Calculated properties

LaK<sub>2</sub>CsBr<sub>6</sub> (No. 146) by DFT-HSE06 → calculated bandgap energy 5.81 eV
SrPrCuSe3 (Pnma) by DFT-HSE06 (remark: 4f levels left out) → calculated bandgap energy 1.79 eV
Bi2NiPtO6 (R3) by DFT-HSE06 → calculated bandgap energy 2.51 eV
Al<sub>3</sub>AcSrO<sub>7</sub> (No. 35) by DFT-r2SCAN → calculated bandgap energy 4.81 eV
CrNiSe<sub>4</sub> (No. 10) by DFT-HSE06 → calculated bandgap energy 0.00 eV
CsSb2F11 (P21/c) by DFT-HSE06 → calculated bandgap energy 7.19 eV
Pt<sub>2</sub>As (No. 194) by DFT-r2SCAN → calculated bandgap energy 0.00 eV
Ga<sub>2</sub>MgCa (No. 225) by DFT-HSE06 → calculated bandgap energy 0.00 eV